First-principles data

We ran r2SCAN meta-GGA on Ca8N2P2TeSe (space group Amm2, no. 38) and found that its mean interatomic distance between selenium and its 9 nearest neighbouring atoms is 3.198 angstrom.